Computed values

Al1 Cu1 F6 [#147], (0001) biaxial strain, ε = -0.8% | PBEsol (remark: doubtful) | total magnetic moment per atom 0.1 μ_B/atom
S5 Se3 Sn3 V1 [#8] | HSE06 | total magnetic moment per atom 0.1 μ_B/atom
Fe5Pt6Pd [Cmmm], spins alternating (100) planes | PBEsol | total magnetic moment per atom 0.0 μ_B/atom
Heusler MnPd2In | SCAN+rVV10 | total magnetic moment per atom 1.1 μ_B/atom
VHf3S4Te4 [P3m1], +3.6% shear strain between [11-20] and [0001] | LDA | total magnetic moment per atom 0.1 μ_B/atom
Co4 Mn3 Pt1 [#115] | PBEsol (remark: doubtful) | total magnetic moment per atom 0.3 μ_B/atom
As3 Co10 Mg2 P1 [#5] | r²SCAN (remark: doubtful: it relaxed to a cell whose proportions differ from the given one's by over 8%) | total magnetic moment per atom 0.7 μ_B/atom
Ni1 O4 Rb4 [#12] | SCAN+rVV10 | total magnetic moment per atom 0.2 μ_B/atom